Calculated properties

compound, system, functional, remark, result
H at an interstitial site in amorphous In-Sn oxide (In:Sn = 5:1 at. ratio), mean over samples, HSE06 (relaxed in HSE06), "a learned potential made the glass; not checked against measurements; the RPA puts such levels lower in energy; some of its traps are shallow in r2SCAN, and may ionise in a larger cell", "transition level below conduction band (+1/-1, between each charge's most stable site) -1.06 eV"
"fluorinated monoclinic ZrO₂ (001) slab, 7.5 bridging F per nm², 3.7 O per nm² replaced by 2 F each", "reaction O(surface) + 2 HF(g) → 2 F(surface) + H2O(g), 1.07 nm² cell", RPA@PBEsol//r²SCAN+rVV10, not checked against measurements, mean reaction energy (from zero up to this coverage) -1.46 eV